{"compound": "InGaPSb", "space_group": "R3m", "method": "r²SCAN", "formation energy [eV/atom]": -0.24}